| formula | system | method | remark | distance between the attacked Nb and the leaving O [Å] | Nb···O separation of the attacked centre and the guest molecule's O [Å] | O–H distance (O from the molecule, H the transferred atom) [Å] | distance between the leaving O and the transferred H [Å] |
|---|---|---|---|---|---|---|---|
| Nb$_{2}$O$_{5}$ glass | reaction Nb-O + H2O → Nb-OH + H-O of one molecule with one Nb-O bond, in the cleavage product of an individual 1.88 Å Nb–O bond chosen for a low-lying transition state, target Nb bearing 5 O, departing O shared by 2 Nb, bridging angle 99° | r2SCAN+rVV10 | a learned potential made the glass; other bonds change too; the molecule splits at another bond first; the attacked bond doesn't fully break | 2.22 | 1.98 | 2.72 | 0.98 |